First-principles data

Ge2BiIn3Te8 (Pm, No. 6) by r2SCAN -> volume 31 Å³/atom
GaScN2 (C2/m) by PBE -> volume 11 Å³/atom